Calculations on Ti substituting for W in W in Im-3m (1 in 32) with revPBE yield a density of states N(E) averaged over approximately EF ± 0.4 eV of 0.436 states/eV per atom.
Calculations on NbTa2Si6 in C222 with r²SCAN yield a density of states N(E) averaged over approximately EF ± 0.4 eV of 0.289 states/eV per atom.
With r²SCAN, we obtain for a neutral Mg-on-Au antisite in MgBe4Au3 in R3 (32-atom cell) a density of states N(E) averaged over approximately EF ± 0.4 eV of 0.214 states/eV per atom.
With PBEsol, we obtain for ZrAlN2 in P-3m1 a density of states N(E) averaged over approximately EF ± 0.4 eV of 0.240 states/eV per atom.